Computed values

| compound | system | functional | remark | nuclear quadrupole coupling constant C_Q of ⁷¹Ga [MHz] |
|---|---|---|---|---|
| am-InGaZnO4 | Ga atom (bonded to 5 O; 3.80 Å from the defect) at an O vacancy holding one H (charge -1; as H on metal; the missing O was bonded to 1 In, 1 Ga and 1 Zn; nearest metals In at 1.9 Å, Ga at 2.1 Å, Zn at 2.1 Å, Ga at 2.8 Å and Ga at 3.2 Å) | LAK on r2SCAN geometries | such values missed their lab check; a learned potential made the glass; it may ionize in a larger cell; metals trap two of the electrons, and in HSE06 such forms are almost never as stable as charge +1 | -17.9 |